Computed values

Compound	Symmetry	Functional	Remark	Result	expt.
SiGe (001) covered by Ti5Si3	-	r2SCAN with HSE06 band edges	-	n-type SBH 0.584 eV; p-type SBH 0.450 eV	-
hexagonal Ru (10-10) with a tetragonal ZrH2 (101) overlayer, fit 2	-	r2SCAN+rVV10	-	work of separation 3.83 J m-2; shortest interfacial contact distance 1.74 Å; contact potential difference Φ(ZrH2) − Φ(Ru) -0.868 eV	-
cubic KMgF3 (100) with an orthorhombic FeAl3Si2 (001) overlayer	-	r2SCAN+rVV10	-	shortest interfacial contact distance 1.80 Å; interfacial dipole energy 1.72 eV	-
6H SiC(0001)B on P42/nmc HfO2(101)	-	r2SCAN+rVV10 with HSE06 band edges	-	VBO (SiC relative to HfO2) 1.78 eV; CBO (SiC relative to HfO2) -1.61 eV	-
P-62m CaAgP(10-10) on F-43m InP(111)B	-	r2SCAN+rVV10 with HSE06 band edges	-	VBO (CaAgP relative to InP) 1.19 eV; CBO (CaAgP relative to InP) -0.0536 eV	-
W (100) [Im-3m]/cubic YN (100) stack	-	r2SCAN+rVV10 with HSE06 band edges	this method failed a lab check: a barrier's change between two metals on one substrate	n-type SBH -0.220 eV; p-type SBH 1.29 eV	-
cubic KMgF3 (100) with a tetragonal TaMoN (001) overlayer	-	r2SCAN+rVV10	-	shortest interfacial contact distance 2.36 Å; interfacial dipole energy 0.567 eV	-
hexagonal Nd (0001) with a hexagonal Mg (0001) overlayer	-	r2SCAN+rVV10	-	work of separation 1.68 J m-2; shortest interfacial contact distance 3.24 Å; contact potential difference Φ(Mg) − Φ(Nd) 0.518 eV	-
cubic NaF (100)/monoclinic BiVO4 (010) stack	-	r2SCAN+rVV10 with HSE06 band edges	-	VBO (NaF relative to BiVO4) -2.06 eV; CBO (NaF relative to BiVO4) 3.63 eV	-
tetragonal Cu2ZnSiTe4 (001) with a tetragonal MoSi2 (001) overlayer	-	r2SCAN+rVV10	this method failed a lab check: work of separation	work of separation 1.03 J m-2	-
cubic TbNiSb (110) with an orthorhombic Pt2Ge3 (100) overlayer	-	r2SCAN+rVV10	this method failed a lab check: work of separation	work of separation 2.56 J m-2	-
Ta (110) on top of Sc2O3 (110)	-	r2SCAN+rVV10	this method failed a lab check: a work of adhesion's change between two substrates	work of separation 1.83 J m-2; work of adhesion (capped at twice the metal surface energy) 1.83 J m-2; Young contact angle θY 111 °	-
Cr(110) on Sr2TiO4(001) (K2NiF4 structure)	-	r2SCAN+rVV10	this method failed a lab check: a work of adhesion's change between two substrates	work of separation 1.11 J m-2; work of adhesion (capped at twice the metal surface energy) 1.11 J m-2; Young contact angle θY 130 °	-
SrTi0.25Sn0.75O3/Ca0.5Pb0.5Zr0.5Hf0.5O3 heterojunction grown on SrTi0.25Sn0.75O3(001)	-	a dielectric-dependent hybrid with spin–orbit coupling	-	VBO (SrTi0.25Sn0.75O3 relative to Ca0.5Pb0.5Zr0.5Hf0.5O3) -1.45 eV; computed bandgap of SrTi0.25Sn0.75O3 5.16 eV; computed bandgap of Ca0.5Pb0.5Zr0.5Hf0.5O3 4.46 eV	-
trigonal ZrTe2 (0001) with a cubic Al (111) overlayer, fit 2	-	r2SCAN+rVV10	-	work of separation 0.621 J m-2; shortest interfacial contact distance 2.87 Å; contact potential difference Φ(Al) − Φ(ZrTe2) -0.979 eV	-
hexagonal GaN (11-20)/cubic Si (100) stack	-	r2SCAN+rVV10 with HSE06 band edges	-	VBO (GaN relative to Si) -2.21 eV; CBO (GaN relative to Si) -0.126 eV	the interface of GaN with Si: valence band offset = 1.8 eV (in size), conduction band offset = 0.5 eV (in size)
tetragonal CoF2 (100) with an orthorhombic Bi2Al4O9 (100) overlayer, fit 2	-	r2SCAN+rVV10	-	work of separation 0.220 J m-2; shortest interfacial contact distance 2.85 Å; interfacial dipole energy -0.300 eV	-
6H SiC (10-10) with a tetragonal CuAl2 (101) overlayer	-	r2SCAN+rVV10	this method failed a lab check: work of separation	work of separation 3.19 J m-2	-
rhombohedral Ni3S2 (10-11) with a tetragonal MoO2 (100) overlayer	-	r2SCAN+rVV10	-	work of separation 0.655 J m-2; shortest interfacial contact distance 1.92 Å; contact potential difference Φ(MoO2) − Φ(Ni3S2) 1.46 eV	-
Pa-3 PdAs2(100) on Pm-3m BaSnO3(100)	-	r2SCAN+rVV10 with HSE06 band edges	this method failed a lab check: a barrier's change between two metals on one substrate	n-type SBH -0.191 eV; p-type SBH 2.78 eV	-
cubic InAs (110) with a cubic Bi2Ir2O7 (110) overlayer	-	r2SCAN+rVV10	-	shortest interfacial contact distance 1.81 Å; interfacial dipole energy 0.287 eV	-
cubic GeTe (100) with a cubic InAs (110) overlayer, fit 3	-	r2SCAN+rVV10	-	work of separation 0.622 J m-2; shortest interfacial contact distance 2.59 Å; interfacial dipole energy 0.123 eV	-
hexagonal Ru (10-10) with an orthorhombic WP2 (010) overlayer	-	r2SCAN+rVV10	-	work of separation 3.83 J m-2; shortest interfacial contact distance 2.18 Å; contact potential difference Φ(WP2) − Φ(Ru) 0.0631 eV	-
cubic TbMg (110)/orthorhombic Si2N2O (110) stack	-	r2SCAN+rVV10 with HSE06 band edges	this method failed a lab check: a barrier's change between two metals on one substrate; 4f levels left out	n-type SBH 2.61 eV; p-type SBH 4.04 eV	-
cubic ScAuSn (110)/tetragonal HfO2 (100) stack	-	r2SCAN+rVV10 with HSE06 band edges	-	VBO (ScAuSn relative to HfO2) 4.23 eV; CBO (ScAuSn relative to HfO2) -1.92 eV	-
1L PdSe2/Co (10-10) interface	-	r2SCAN+rVV10 with HSE06 band edges	the sheet didn't stay whole; this method failed a lab check: a barrier's change between two contacts, against spectra	n-type SBH 1.12 eV; p-type SBH 1.13 eV	-
cubic LaP (100)/orthorhombic K2Se3 (110) stack	-	r2SCAN+rVV10 with HSE06 band edges	-	VBO (LaP relative to K2Se3) 0.873 eV; CBO (LaP relative to K2Se3) -0.536 eV	-
cubic YPtSb (110)/cubic Ge (110) stack	-	r2SCAN+rVV10 with HSE06 band edges	-	VBO (YPtSb relative to Ge) 0.153 eV; CBO (YPtSb relative to Ge) 0.125 eV	-
Ca2Cu3Ga6	P-62m	DFT-r2SCAN	-	formation energy -0.35 eV/atom	-
trigonal MgBr2 (0001) with an orthorhombic GeAsSe (001) overlayer	-	r2SCAN+rVV10	-	work of separation 0.190 J m-2; shortest interfacial contact distance 3.70 Å; interfacial dipole energy 0.0746 eV	-
monolayer InSe stacked on monolayer MgPSe3	-	r2SCAN+rVV10 with HSE06 band edges	this method failed a lab check: barrier for holes	VBO (MgPSe3 relative to InSe) -0.145 eV	-
cubic Co2MnSn (100)/cubic AlAs (100) stack, fit 2	-	r2SCAN+rVV10 with HSE06 band edges	this method failed a lab check: a barrier's change between two metals on one substrate	n-type SBH 0.0594 eV; p-type SBH 1.92 eV	-